Computed values

Within r²SCAN+SOC, YSiGe [P-6m2] (P-6m2 order with 33% unlike pairs) is found to have an energy relative to the P6/mmm order of 0.824 meV/atom.
TaNbB$_{4}$ [Cmmm] was studied in N12 (remark: doubtful: it includes the strain energy of another functional's geometry), where its energy relative to the P6/mmm order equals -0.631 meV/atom.